Simulation summary

r2SCAN meta-GGA gives ordered Ag$_{3}$In$_{0.5}$Ga$_{0.5}$ in R-3 an absorption of a small sphere in water (400 to 700 nm) of 17 μm²/μm³ and an absorption of a small sphere in water (700 to 1350 nm) of 2.7 μm²/μm³. r2SCAN meta-GGA predicts that Zr$_{4}$AsN$_{3}$ in P6$_{3}$/mmc has an absorption of a small sphere in water (400 to 700 nm) of 28 μm²/μm³ and an absorption of a small sphere in water (700 to 1350 nm) of 3.2 μm²/μm³. r2SCAN meta-GGA gives Y2PdGa2 in P4/mbm an absorption of a small sphere in water (400 to 700 nm) of 20 μm²/μm³ and an absorption of a small sphere in water (700 to 1350 nm) of 6.5 μm²/μm³. r2SCAN meta-GGA predicts that LaCu2GaSn in P4/nmm has an absorption of a small sphere in water (400 to 700 nm) of 19 μm²/μm³ and an absorption of a small sphere in water (700 to 1350 nm) of 7.5 μm²/μm³. r2SCAN meta-GGA gives Pd$_{2}$Au$_{3}$Bi$_{2}$ in P-1 an absorption of a small sphere in water (400 to 700 nm) of 15 μm²/μm³ and an absorption of a small sphere in water (700 to 1350 nm) of 4.6 μm²/μm³. r2SCAN meta-GGA gives ScRhP in Pnma an absorption of a small sphere in water (400 to 700 nm) of 12 μm²/μm³ and an absorption of a small sphere in water (700 to 1350 nm) of 4.8 μm²/μm³. r2SCAN meta-GGA predicts that La$_{2}$RhZn$_{16}$ in R3m has an absorption of a small sphere in water (400 to 700 nm) of 15 μm²/μm³ and an absorption of a small sphere in water (700 to 1350 nm) of 4.0 μm²/μm³. r2SCAN meta-GGA predicts that ordered Zr$_{0.5}$Ti$_{0.5}$Rh$_{3}$ in P6$_{3}$/mmc has an absorption of a small sphere in water (400 to 700 nm) of 8.6 μm²/μm³ and an absorption of a small sphere in water (700 to 1350 nm) of 3.9 μm²/μm³. r2SCAN meta-GGA gives Ta$_{4}$Mo$_{3}$Rh in Pmmm an absorption of a small sphere in water (400 to 700 nm) of 11 μm²/μm³ and an absorption of a small sphere in water (700 to 1350 nm) of 3.6 μm²/μm³. r2SCAN meta-GGA predicts that Sr$_{3}$Mg$_{5}$Zn$_{6}$ in Immm has an absorption of a small sphere in water (400 to 700 nm) of 20 μm²/μm³ and an absorption of a small sphere in water (700 to 1350 nm) of 4.6 μm²/μm³. r2SCAN meta-GGA predicts that NiPd in Cmcm has an absorption of a small sphere in water (400 to 700 nm) of 14 μm²/μm³ and an absorption of a small sphere in water (700 to 1350 nm) of 3.4 μm²/μm³. r2SCAN meta-GGA predicts that SrCa2Ga2Si2 in Immm has an absorption of a small sphere in water (400 to 700 nm) of 12 μm²/μm³ and an absorption of a small sphere in water (700 to 1350 nm) of 5.8 μm²/μm³.